Computed values

compound; case; theory; result
second intermediate in the aqueous cleavage of the Ge-O bond of Ge(OH)3-OH by H2O2 (keeping its O-O bond); "3 further explicit waters, etchant at 1 mol/L, associative path; at this point: adduct"; ωB97M-V/SMD//B3LYP-D4; "Ge–O(leaving group) Wiberg bond index 0.74; leaving-oxygen IAO charge -0.88 e"
Ge(OGeH3)(OH)2-OGeH3 cluster model of GeO2 at the first transition state of germanium–oxygen bond scission by HF2⁻ in water; "3 further explicit waters, etchant at 1 mol/L, associative path; at this point: Ge-F forms"; ωB97M-V/SMD//B3LYP-D4; "Ge–O(leaving group) Wiberg bond index 0.71; IAO net charge q(Ge) of the central atom 1.73 e; leaving-oxygen IAO charge -0.93 e; Wiberg bond order of the Ge–F bond being formed 0.16"